Calculated properties

Task: estimate the r²SCAN with HSE06 band edges result for AuPb$_{2}$ on top of 4H-SiC(000-1) (remark: this method failed its lab check).
Answer: n-SBH 1.52 eV and p-SBH 1.61 eV